DFT results

compound; symmetry; method; result
Pt2InTe3; P-3m1, no. 164; r2SCAN+rVV10; resistivity–mean free path product along the worst axis 49.5 ×10⁻¹⁶ Ω m²
Cs2RbAu3; P4/mmm, no. 123; r2SCAN shifted to the HSE06 gap + spin-orbit coupling; "real part of the refractive index at 589 nm with the electric field perpendicular to c 3.11; index of refraction for c-polarized light (589 nm) 3.19"